| compound | symmetry | system | method | remark | valence band maximum below the vacuum level [eV] |
|---|---|---|---|---|---|
| (110)-oriented Na4H3F surface | P4/mmm | t_film = 9.6 Å | HSE06@PBE | - | 5.09 |
| In3GaSe3S | Pm | 2D sheet, 2-layer | HSE06@PBE | - | 6.12 |
| GaAlNAs | P3m1 | (11-20) surface, 3.6 Å film | GGA-PBE | - | 5.46 |
| (100)-oriented MgCoO2 surface | Pmn21 | t_film = 4.9 Å | PBE0 | not the ground state; doubtful | 5.74 |